DFT results

- amorphous HfO2 bearing 6.7 OH groups per square nanometer, surface Hf atom (bonded to 6 O, and to I of the adsorbate; 3.3 Å below the adsorbate-free surface's top heavy atom) beside intact adsorbed EtI, surface concentration Γ = 0.84 nm⁻²: r2SCAN ΔSCF on r2SCAN+rVV10 geometries (remark: its lab check passed, but had no case like this; one small patch, and a learned potential made the glass; its calibration, in a metal, may not carry over; less sure for a transition metal in a compound) E_B(Hf 4f7/2) (adsorbate-free surface E_vac = 0, calibrated to one experimental line) 20.76 eV